4H-Ag in P63/mmc, started as P63/mmc by DFT-r2SCAN (remark: doubtful: it includes the strain energy of another functional's geometry) => structural energy difference ΔE relative to the fcc phase 3.59 meV atom⁻¹